{"formula": "Sn4Ge5Si5", "sg": "P1", "case": "neutral Li at an interstitial site, 28-atom cell", "xc": "DFT (PBEsol)", "largest displacement of a host atom [Å]": 0.082}
{"formula": "Pb2SiGeO8", "sg": "Pm", "xc": "HSE06 hybrid DFT", "calculated electronic band gap [eV]": 1.58}
{"formula": "HfNbN2", "sg": "P-3m1", "xc": "DFT-LDA", "heat of formation [eV per atom]": -1.85}
{"formula": "HfZrGe2O8", "sg": "I-4m2", "case": "neutral Zr on the Ge site (site 2 of 2), 36-atom cell, from the pure elements", "xc": "SevenNet-0 (machine-learned potential)", "E_form [eV]": -2.55}
{"formula": "PtCoGeSi", "sg": "P4mm", "case": "(110) surface, 4.6 Å film", "xc": "DFT-LDA", "density of electronic states g(E) within roughly 0.2 eV on either side of the Fermi level [states/eV per atom]": 0.849}
{"formula": "MgZnGe2O6", "sg": "R3", "xc": "DFT (PBE)", "remark": "doubtful", "hole effective mass (harmonic mean over directions) [m₀]": 2.629}
{"formula": "cuprite Cu2O", "case": "Pb incorporated on the Cu sublattice, 1 in 16", "xc": "DFT (PBEsol)", "a [Å]": 4.331, "doped-site bond distance d_avg, averaged over the 2 nearest neighbours [Å]": 2.382, "volume change per atom [%]": 5.051}
{"formula": "HfSnSeS3", "sg": "C2/m", "xc": "revPBE", "calculated electronic band gap [eV]": 0.00}